Q: What does r2SCAN+rVV10 give for monoclinic AgZnInSe₃ (Cm, monoclinic)?
A: The energy of formation is -0.6 eV/atom.

Q: What does r²SCAN give for orthorhombic Sr₂SnSe₃F₂ (Pnma, orthorhombic)?
A: The energy of formation is -2.4 eV/atom.

Task: estimate the r²SCAN result for KNb4O5F (P4/mmm).
Answer: energy of formation -2.5 eV/atom

Q: What does r2SCAN+U give for CuFe2(P2O7)2 (P21/c)?
A: The energy of formation is -2.2 eV/atom.

Task: estimate the r²SCAN result for tetragonal GaHfSbO₆ (P4₂nm, tetragonal).
Answer: energy of formation -2.4 eV/atom

Task: estimate the r2SCAN+rVV10 result for rhombohedral ZnIn₂S₄ (R3m, rhombohedral).
Answer: energy of formation -0.8 eV/atom

Q: What does r²SCAN give for tetragonal BaNdMn₂O₅ (P4/mmm, tetragonal)?
A: The energy of formation is -2.8 eV/atom.

Task: estimate the r2SCAN+rVV10 result for Rb2PtAs2 (Cmcm).
Answer: energy of formation -0.6 eV/atom

Task: estimate the r²SCAN result for monoclinic Ag₂ZnF₅ (Cc, monoclinic).
Answer: energy of formation -1.7 eV/atom

Q: What does r²SCAN give for Ca2Cu3O5 (Cmmm)?
A: The energy of formation is -1.7 eV/atom.

Q: What does r²SCAN give for tetragonal Y₅Al₃C₄ (P4/mbm, tetragonal)?
A: The energy of formation is -0.5 eV/atom.

Q: What does r2SCAN+U give for orthorhombic GdMnGe₂O₇ (Cmme, orthorhombic)?
A: The energy of formation is -2.4 eV/atom.